* Cu5SnO4(BO3)2 (P21/c): r2SCAN+U mean free path at which the normalized cumulative κph reaches 0.5 at 300 K in r²SCAN+U BTE calculations 39.5 nm, Γ_4ph/Γ_total of heat-carrying phonons at 300 K (r2SCAN+U, BTE) 12.7 %
* Ti3Ni3Li4Sb2O16 (Cm): r2SCAN+U mean free path at which the normalized cumulative κph reaches 0.5 at 300 K in r²SCAN+U BTE calculations 49.8 nm, Γ_4ph/Γ_total of heat-carrying phonons at 300 K (r2SCAN+U, BTE) 13.8 %, κL/κL,bulk for 50 nm grains at 300 K (r2SCAN+U) 55.9 %